compound	space group	system	theory	remark	result
the gas-phase protolysis Al(CH3CH(CH3)O)(CH3)2 + HCl → Al(CH3CH(CH3)O)(CH3)Cl + CH4	-	-	r2SCAN-D4//ωB97X-D3(BJ)	the same calculation in ωB97M-V missed its lab check on activation energies	ΔH‡ (298 K, singlet path, vs. separated reactants) -12.2 kJ/mol
InGaZnO4 quenched into the amorphous state at 270 K ps⁻¹	-	O atom (bonded to 2 In and 1 Ga; 3.93 Å from the defect) at interstitial H (charge -1; as H on metal; nearest metals Zn at 1.7 Å, In at 1.9 Å, Zn at 2.6 Å, Ga at 2.8 Å and Ga at 3.0 Å)	r²SCAN	such values missed their lab check; a learned potential made the glass; usually not the lowest form at this charge	¹⁷O C_Q 5.66 MHz; asymmetry parameter of the nuclear quadrupole interaction 0.29
amorphous In-Ga-Zn oxide (In:Ga:Zn = 2:1:1)	-	O atom (bonded to 3 Ga and 1 Zn; to 2 Ga and 1 Zn without the defect; 3.24 Å from the defect) at interstitial H (charge -1; as a hydroxyl; nearest metals Ga at 2.4 Å, Zn at 2.6 Å, Ga at 2.6 Å, Ga at 2.6 Å and In at 2.9 Å)	HSE06 on r2SCAN geometries	such values missed their lab check; a learned potential made the glass; the structure isn't a minimum in HSE06; metals trap two of the electrons, and in HSE06 such forms are almost never as stable as charge +1; includes a lasting rearrangement of the glass	¹⁷O C_Q 4.79 MHz
amorphous Si3N4 film surface with NH2 and NH site densities of 4.3 and 4.3 nm⁻², respectively	-	reaction N-H* + PH3 → N-PH2* + H2, 1.16 nm² supercell, gas pressure 10 Pa	transition-state theory on ωB97M-V//r2SCAN+rVV10	r2SCAN+rVV10 missed its lab check on sticking probabilities; its edge-sharing tetrahedra may be unusually reactive; one patch of a glass that a learned potential made; the slab has a lower form	log10(k/s⁻¹) from the adsorbed state at 250 °C -12.6
elemental silicon	-	substitutional carbon impurity adjacent to the cobalt interstitial, charge 0, C2v symmetry, atom: the defect's C, with 4 Si as neighbours	r²SCAN	further local modes may be missing	on-site force constant along the stiffest axis (all other atoms fixed) 15.3 eV/Å²; on-site force constant along the intermediate principal axis (all other atoms fixed) 14.8 eV/Å²; lowest eigenvalue of the single-atom Hessian (all other atoms frozen) 13.3 eV/Å²
a free-standing (101) film of 6 cation layers cut from tetragonal (P42/nmc) HfO2	-	indexed on a 3.6 × 3.6 × 5.2 Å cell, bare, doped with 1 La for Hf and 1 F for O per 45 Å² cell, dopants in the outermost cation layer	r2SCAN+rVV10	not checked against measurements; the doped film is only metastable	solution energy (taking up hexagonal La2O3 and HF and giving off monoclinic HfO2 and H2O) -2.952 eV per La; change in vacuum-level discontinuity on dopant incorporation (surface near the dopants minus remote surface) -0.50 eV
YPt2Sn	P63/mmc	r2SCAN-optimized geometry	LAK	-	ballistic conductance per unit area across the (0001) plane 0.333 ×10¹⁵ S/m²; ballistic conductance per unit area across the (10-10) plane 0.569 ×10¹⁵ S/m²; ballistic conductance per unit area across the (11-20) plane 0.556 ×10¹⁵ S/m²; ballistic conductance per unit area across the (10-11) plane 0.542 ×10¹⁵ S/m²
wurtzite AlN	P63mc	interstitial Mo, neutral, 1e20 defects/cm³	r2SCAN + T-matrix and Boltzmann transport	this method missed its lab check	lattice thermal conductivity perpendicular to the c axis at 300 K 121 W/(m·K); phonon thermal conductivity parallel to the c-axis at T = 300 K 122 W/(m·K)
bare Co(0001)	-	MoO2Cl2 adsorbed on a full inhibitor layer of ethanol (bound by EtOH → C2H5O* + ½ H2; 5.4 per nm²), less one molecule per cell,, 1.47 nm² cell	rev-vdW-DF2//r2SCAN+rVV10	not checked against measurements; the reference layer relaxed to a lower form	molecular ΔE_ads (negative for binding) -1.90 eV
gas-phase dissociative ionization e⁻ + AlMe(tBu) → Al(tBu) + CH3⁺ + 2 e⁻	-	-	PBE0-D3(BJ)//ωB97X-D3(BJ)	not checked against measurements	0 K thermochemical limit for the reaction 11.98 eV
amorphous HfO2 surface bearing 6.7 OH groups per nm²	-	(cyclopentadienyl)tris(dimethylamido)hafnium adsorbed on a full inhibitor layer of bis(dimethylamino)dimethylsilane (bound by SiMe2(NMe2)2 + H* → SiC4H12N* + C2H7N; 1.7 per nm²), 1.19 nm² periodic slab model	transition-state theory on HSE06-D3(BJ)//r2SCAN+rVV10	not checked against measurements; one patch of a glass that a learned potential made; with estimated vibrations	activation energy of non-dissociative desorption at 250 °C (Arrhenius) 0.78 eV; 150 °C rate constant for desorption as the intact molecule, as log10(k/s⁻¹) 9.8; 250 °C rate constant for desorption as the intact molecule, as log10(k/s⁻¹) 11.6; 350 °C rate constant for desorption as the intact molecule, as log10(k/s⁻¹) 12.8
W(110) surface carrying 21.2 adsorbed fluorine atoms per nm², with no termination before adsorption	-	reaction 1/2 F2(g) → F(surface), in-plane supercell area: 0.85 nm2	r2SCAN+rVV10	this method missed its lab check; a rebuilt layer, which a real surface needn't reach	mean energy of reaction for building up this coverage from zero -3.89 eV; mean energy of reaction for raising the coverage from 14.2 per nm² to this value -3.35 eV
Ru(CH2CHCH2)2(cod) adsorbed on Ru(0001)	-	cod: 1,5-cyclooctadiene	r2SCAN+rVV10//rev-vdW-DF2	the same calculation in rev-vdW-DF2 missed its lab check	adsorption energy E_ads (negative = bound) -1.88 eV; formation energy, ΔE_form, using solid Ru, CH4 gas and H2 gas as references 14.36 eV
4H-carborundum	-	nickel interstitial	r2SCAN with HSE06 band edges	a lower state may be missing; a further charge may be stable	minimum stable charge q_min 0.00 e
bond-breaking step MoF6* → MoF5* + F* on hydrogen-precovered molybdenum (110), 10.7 H nm⁻²	-	periodic surface cell of 1.12 square nanometres	optB88-vdW//rev-vdW-DF2	the same calculation in rev-vdW-DF2 missed its lab check on clean surfaces' barriers; the barrier may be too low, as DFT didn't follow the whole path; no saddle was found on the path	Ea,app along the proposed path (gas-phase reactant as reference) -2.32 eV
Sc–Tc pair (neutral atoms, isolated)	-	lowest-energy electronic state found	scalar-relativistic r2SCAN	-	E(HOMO) at a distance of 0.6 Å -3.39 eV; E(HOMO) at a distance of 0.7 Å -3.20 eV; E(HOMO) at a distance of 0.8 Å -3.70 eV; E(HOMO) at a distance of 0.9 Å -4.71 eV; E(HOMO) at a distance of 1 Å -5.75 eV; E(HOMO) at a distance of 1.1 Å -5.49 eV
the reaction TiF4* + Si* → TiF3* + SiF* on Si-terminated C49-TiSi2(021) (axes a < c < b)	-	-	optB88-vdW//rev-vdW-DF2	this method puts whole depositions too far uphill; the surface itself rearranges	ΔE of reaction with adsorbates at infinite separation -1.07 eV
vitreous ZrSiO4	-	reaction Si-O + H2O → Si-OH + H-O of one molecule with one Si-O bond, single site picked for low TS energy, d(Si–O) = 1.64 Å, attacked Si coordination 4 O, leaving O coordination 1 Si + 2 Zr, angles to the bond at that O = 100°, 137°	r2SCAN+rVV10	a learned potential made the glass; other bonds change too	ZPE(pre-reaction complex) − ZPE(free molecule) − ZPE(empty glass) 0.11 eV
oxidation of the Si-Ge bond in the SiGe cluster model SiH(GeH3)2-GeH3 by aqueous peracetic acid	-	1 M etchant, +3 explicit H2O, multi-step oxidation	ωB97M-V/SMD//B3LYP-D4	this method missed its lab check; the change with temperature is unreliable; ωB97M-V's barriers for Ge and SiGe are far above those from measured etch rates	free energy of activation ΔG_act (80 °C, max. rise from reactants or any prior minimum) 131.9 kJ/mol; log10 k (Eyring, per bond, k in s⁻¹, 80 °C, 1 M etchant) -6.6
ScSi	Cmcm	0.2 at.% excess Si	PBEsol + transition-state theory with r2SCAN vibrations	the same calculation in r2SCAN missed its lab check on diffusion in compounds; a lower path may exist	activation energy for net-transport (non-tracer) diffusion of whole formula units along the a axis at 300 °C 3.26 eV; log10[Df.u. (cm² s⁻¹)] for net mass transport, not tracer diffusion, at 100 °C, ∥ a -45.7; log10[Df.u. (cm² s⁻¹)] for net mass transport, not tracer diffusion, at 300 °C, ∥ a -30.3; log10[Df.u. (cm² s⁻¹)] for net mass transport, not tracer diffusion, at 400 °C, ∥ a -26.1
reaction Al(iPr-amd)(CH3)* → Al(CH3)* + iPr-amd* on Al-terminated θ-CuAl2(001)	-	iPr-amd: N,N'-diisopropylacetamidinate	r2SCAN+rVV10//rev-vdW-DF2	this method puts whole depositions too far uphill	ΔE of reaction with adsorbates at infinite separation 0.21 eV
excess Tl atom in non-crystalline SiO2	-	Fermi energy at midgap	HSE06 on r2SCAN geometries	not checked against measurements; a learned potential made the glass	stable charge state q 1 e
amorphous Al2O3 bearing 7.2 OH groups per square nanometer	-	N atom (bonded to 2 C and Si; one of 2 alike) of intact adsorbed SiH(NMe2)3, coverage 0.90 × 10¹⁴ cm⁻²	r2SCAN on r2SCAN+rVV10 geometries	one small patch, and a learned potential made the glass; the surface is metastable, as it has a lower form	Bader effective charge of nitrogen in the ground state -1.57 e; net Bader charge of the core-ionized nitrogen atom, core-hole charge included -1.33 e; adsorbate Bader electron gain in the core-hole state (overstates charge transfer) 0.09; CLS_max − CLS_min for N 1s over like atoms (initial state) 0.33 eV
Σ9 (552)/(-1-12)[1-10] asymmetric tilt grain boundary in bcc Nb	-	-	RPBE	not checked against measurements	separation energy 3.30 J/m2
pristine TiN(100)	-	ordered monolayer of the amine C8H19N (R-NH2 → RNH2*, R = octyl), coverage 4.48 molecules nm⁻², 2 per surface cell	BEEF-vdW on rev-vdW-DF2 geometries	this kind of calculation missed its lab check; such changes were mostly too negative	work-function modification Δϕ due to the coating -1.14 eV
amorphous 3:1:2 indium-gallium-zinc oxide	-	O atom (bonded to 3 In and 1 Zn; 2.84 Å from the defect) at an O vacancy (charge +2; the missing O was bonded to 1 In and 2 Zn; nearest metals Zn at 2.2 Å, In at 2.6 Å, Zn at 2.9 Å, Zn at 3.2 Å and In at 3.2 Å)	r²SCAN	not checked against measurements; a learned potential made the glass; without the cell's charged background, about 0.2 eV higher per unit of positive charge; with the core hole its sign may differ	initial-state contribution to the O 1s binding energy shift from the average over O atoms in the defect-free film 0.44 eV; initial-state O 1s core-level shift (CLS) from the same atom's binding energy in the pristine structure 0.20 eV
Si–Fe pair (neutral atoms, isolated)	-	lowest-lying state found, classical elastic scattering, repulsive part of the interaction, vs. relative kinetic energy	scalar-relativistic ωB97M-V	not checked against measurements	diffusion cross section at 100 eV 2.88 Å²; diffusion cross section at 300 eV 1.74 Å²; diffusion cross section at 1000 eV 0.841 Å²; diffusion cross section at 3000 eV 0.384 Å²
amorphous SiO2 with 4.1 OH per nm²	-	WCl5 adsorbed on a full inhibitor layer of bis(dimethylamino)dimethylsilane (bound by SiMe2(NMe2)2 + H* → SiC4H12N* + C2H7N; 2.1 per nm²), less one molecule per cell,, 1.45 nm² cell	transition-state theory on r2SCAN+rVV10	not checked against measurements; a better pose may have been missed; one patch of a glass that a learned potential made; the reference layer relaxed to a lower form; the slab has a lower form; with estimated vibrations	activation energy of non-dissociative desorption at 400 °C (Arrhenius) 0.91 eV; log10 of the desorption prefactor of the molecularly adsorbed species in s⁻¹ at 400 °C 17.6; 250 °C rate constant for desorption as the intact molecule, as log10(k/s⁻¹) 8.8; 400 °C rate constant for desorption as the intact molecule, as log10(k/s⁻¹) 10.8; 550 °C rate constant for desorption as the intact molecule, as log10(k/s⁻¹) 12.0
gas-phase ion-pair formation e⁻ + GeCl(OEt) → Ge(OEt)⁺ + Cl⁻ + e⁻	-	-	B2GP-PLYP-D3(BJ)//ωB97X-D3(BJ)	not checked against measurements	0 K thermochemical limit for the reaction 7.07 eV
gas-phase dissociation LaCl2(OiPr) → LaCl2 + OiPr	-	-	r2SCAN-D4//ωB97X-D3(BJ)	not checked against measurements	bond cleavage energy at 0 K 4.82 eV
perovskite-phase SrZrO3 with Ba occupying 2 of the Sr sites in 8 formula units	-	one stress-free SQS supercell, P21/m symmetry, apc ≤ bpc ≤ cpc	r2SCAN+rVV10	this method missed its lab check	soft-mode frequency along the a axis 118 1/cm; soft-mode frequency along the b axis 125 1/cm; ω_soft (E ∥ c) 150 1/cm; Δε_soft/ε_ion along a 0.17; fraction of the b-axis ionic permittivity due to the soft mode 0.12; soft-mode fraction of the ionic dielectric constant along c 0.15
reaction of the OH⁻ anion with Sn(OH)3–OSn(OH)3 (model compound for SnO2) that cleaves the Sn–O linkage in water	-	1 further explicit water, etchant at 1 mol/L, hydrolysis	LC-ωPBE-D3(BJ)/SMD//B3LYP-D4	this method missed its lab check; the change with temperature is unreliable; the metal has fewer neighbors than in many solids, so may react far more easily than its film; the metal may hold too few waters; with so few waters the separated reactants lie too high, so the etchant seems too reactive; ωB97M-V's barriers on metals are below measured ones; forms with a further bridge, which can be much lower, were left out	log10 k (Eyring, per bond, k in s⁻¹, 80 °C, 1 M etchant) 6.0